DFT results

Formula	Space group	Case	Theory	Remark	Result
YAuLi	Cm	-	OFR2	-	atomic volume 20.1 Å3/atom
TiMo₂Ni₉	Fmmm, No. 69	-	r2SCAN	-	density of electronic states g(E) within roughly 0.4 eV on either side of the Fermi level 0.651 states/eV per atom
Ag2CuZn	P4mm	on the lattice of Ir2CuZn	PBEsol	-	phonon-induced electrical resistivity parallel to the basal plane at 300 K 2.886 μΩ-cm; c-axis resistivity due to electron-phonon scattering at 300 K 2.912 μΩ-cm; EPC constant λ 0.200; electron MFP at 300 K 28.14 nm
InGa2B2Bi5	R3m	-	BEEF-vdW	-	formation energy per atom 0.49 eV per atom
MgSc₃Ru₂	P4/mmm, No. 123	-	PBEsol	-	formation energy per atom -0.44 eV per atom
MgLa₂Y	P4/mmm, No. 123	-	OFR2	-	formation energy per atom 0.00 eV per atom
In₄S₂Te₃Se	P1, No. 1	+2% equibiaxial strain in (010), other strain components zero	HSE06	-	calculated VBM–CBM gap 1.92 eV
CoSr2I6	C2/m	-	PBEsol+DMFT	-	maximum long-time d-shell magnetic moment in the paramagnetic phase 2.965 μB; largest equal-time local magnetic moment of any d shell 2.974 μB
molybdenum diarsenide (MoAs₂)	C2/m, No. 12	-	r2SCAN	-	lowest optical phonon frequency at Γ (imaginary shown as negative) 141.9 cm⁻¹
Na₂HgSnSSe₃	Cm, No. 8	-	r²SCANh	-	calculated smallest direct gap 1.690 eV
KTlHfF₆	P312, No. 149	-	LDA	-	directionally averaged hole effective mass (harmonic mean) 4.287 m_e
Ba₂Sr₄ZrO₈	I4/mmm, No. 139	-	r2SCAN	-	directionally averaged hole effective mass (harmonic mean) 0.870 m_e; Γ-point frequency of the computational cell's topmost phonon branch 563.7 cm⁻¹; Sr₆ZrO₈–Ba₆ZrO₈ mixing energy (Fm3̄m endmembers as reference) 36.24 meV/atom
ScInSb₂Se₆	R3m, No. 160	-	rVV10	-	formation energy per atom -0.64 eV per atom
Ruddlesden-Popper Ba2SnO4	I4/mmm	+3% uniaxial strain along [100]	MS1	-	calculated smallest direct gap 3.440 eV
Y2TeSe	R3m	+1.5% uniaxial strain along [11-20], other dimensions held	LDA	doubtful	avg. Fermi velocity vF 2.760 10⁵ m/s
Hg₃BeSe₂Te₂	R3m, No. 160	-	PBEsol	-	formation energy per atom -0.15 eV per atom